First-principles data

formula	space group	system	theory	remark	result	measured
IrNi$_{2}$Au	Pmmm, no. 47	(110) surface, 8.7 Å film	GGA-PBE	doubtful	net magnetization 0.33 μB/atom	-
SnSi$_{2}$Ge$_{3}$	P3m1, no. 156	(11$\bar{2}$0) surface, 4.1 Å film, hydrogen-capped	GGA-PBE	-	E$_{vac}$ − E$_{VBM}$ 5.01 eV	-
ordered GaTe$_{0.5}$Se$_{0.5}$	P$\bar{6}$m2, no. 187	$\mathrm{Sb_{Te}}$ defect, 1 in 8	DFT-LDA	doubtful: it includes the strain energy of another functional's geometry	substitutional energy 1.10 eV	-
In	Im$\bar{3}$m, no. 229	(110) surface, 5.4 Å film	PBEsol+SOC	-	mean density of states in a window of roughly ±0.2 eV centred on E$_{F}$ 0.657 states/eV per atom	-
Si$_{5}$CGe$_{4}$	I$\bar{4}$m2, no. 119	-	GFN1-xTB (tight binding)	-	elastic constant C$_{33}$ 138.7 GPa; elastic constant C$_{44}$ 53.36 GPa	-
YSc2In2N5	C2/m	(100) surface, 9.5 Å film	MACE-MPA-0 (machine-learned potential)	-	surface energy 1.57 J/m²	-
fcc Co	-	(110) surface, 7.4 Å film	GGA-PBEsol	-	work function 4.48 eV	Co (fcc, Fm-3m): work function 5 eV
HfZr$_{2}$N$_{3}$	Immm, no. 71	-	SevenNet-l3i5 (machine-learned potential)	-	ΔH$_{f}$ -1.75 eV per atom	-